Calculated properties

YRu2GeSi (space group I4mm), (100) surface, 4.2 Å film / hybrid DFT (HSE06) / density of states within about 0.2 eV of the Fermi level: 0.616 states/eV per atom
PdCo2Si2 (100) surface (space group P4/mbm, #127), 13.2 Å slab / DFT-LDA / work function: 5.11 eV